DFT results

We ran PBEsol + Boltzmann transport with a constant relaxation time on fcc calcium in Fm-3m (r²SCAN geometry) (remark: the same calculation in r2SCAN missed its lab check on Hall coefficients for a constant mean free path) and found that its ordinary Hall effect (OHE) coefficient at 295 K (weak field, negative for electrons) is -2.08 ×10⁻¹⁰ m³/C. When an O atom (bonded to 3 Ga; 2.31 Å from the defect) at interstitial H (charge -1; as H on metal; nearest metals Ga at 1.6 Å, Ga at 1.9 Å, Ga at 2.8 Å, Ga at 2.9 Å and Ga at 2.9 Å) in am-Ga2O3 is calculated with HSE06 on r²SCAN geometries (remark: such values missed their lab check; a learned potential made the glass; usually not the lowest form at this charge), the nuclear quadrupole coupling constant C_Q of ¹⁷O is 4.73 MHz. When aqueous [Cu(NH3)(OH)(H2O)3]⁺ (square pyramidal, doublet) is calculated with B3LYP-D4/C-PCM with no outer waters, the internuclear distance between the most positively charged H and the O bonded to it is 0.972 angstrom, the zero-point vibrational energy is 325.3 kJ mol⁻¹ and the coordination number of copper is 5. We ran HSE06 on r²SCAN+rVV10 geometries on gallium-doped Al0.75Sc0.25N, hexagonal BN-like polymorph with planarity enforced, 8.33% cation-site doping (ε_xx = ε_yy = 0% referred to the wurtzite phase's (0001) plane, one SQS realization, Al32Sc12Ga4N48) (remark: this method missed its lab check) and found that its theoretical band gap (counting any defect levels) is 2.92 eV. When a Zn atom (bonded to 5 O at 1.92 to 2.35 Å) in low-density a-InGaZnO4 (ρ = 5.53 g/cm³) (defect-free, melt-quenched sample 3) is calculated with r²SCAN (remark: such values missed their lab check; a learned potential made the glass), the ⁶⁷Zn quadrupole coupling C_Q (eQV_zz/h) is 15.3 MHz and the η (EFG) is 0.65. We ran r²SCAN on a Ga atom (bonded to 5 O at 1.85 to 2.09 Å) in amorphous Ga-Zn oxide (Ga:Zn = 5:1) (defect-free, quenched sample 2) (remark: such values missed their lab check; a learned potential made the glass) and found that its C_Q(⁷¹Ga) is -23.5 MHz and its η (EFG) is 0.18. We ran RPBE//rev-vdW-DF2 on the reaction Mo(CH2CHCH2)4* + O* → Mo(CH2CHCH2)3* + CH2CH(CH2)O* on Mo(110) (remark: only an estimate, as no saddle converged) and found that its E_a relative to separately adsorbed reactants is 2.54 eV. We ran PBE0-D3(BJ)//ωB97X-D3(BJ) on gaseous Mo(NtBu)2Cl2 (name: bis(tert-butylimido)dichloromolybdenum) (remark: not checked against measurements) and found that its vertical IP is 8.63 eV, its adiabatic ionization potential is 7.96 eV, its electron affinity at the fixed neutral geometry is 0.91 eV, its adiabatic electron affinity (EA_a) is 1.59 eV and its first VDE of the corresponding monoanion is 2.14 eV.